DFT results

With optB88-vdW, we obtain for the (100) surface of InGa4As4Sb (Imm2) (8.3 Å film) an ionisation energy of 4.79 eV. With sX-LDA, we obtain for an atomically thin sheet of rhombohedral CaBi₂O₄ (#166) (1L) an ionisation energy of 5.08 eV. Calculations on monoclinic BaPdO₃ (100) (#12) (thickness t = 19.5 Å) with MS0 yield an ionisation energy of 4.01 eV. Calculations on the (110) surface of VGaO3 (Cmcm) (9.0 Å film) with DFT (r2SCAN) (remark: not the ground state; doubtful: the cell's symmetry or starting geometry may have kept it from a lower structure) yield an ionisation energy of 5.40 eV. Calculations on the (11-20) surface of SrAuAs (P-6m2) (4.4 Å film) with HSE12s (remark: doubtful: this k-mesh is coarse for a metal) yield an ionisation energy of 3.34 eV. Calculations on monoclinic AuAlS₂ (010) (#13) (thickness t = 10.6 Å) with r²SCAN+rVV10 yield an ionisation energy of 5.46 eV. Calculations on the (110) surface of SrGeN2 (I-42d) (6.0 Å film) with hybrid DFT (HSE06) yield an ionisation energy of 4.49 eV. Calculations on the (010) surface of MgPb3S3Se (Cm) (8.2 Å film) with TASK yield an ionisation energy of 4.92 eV.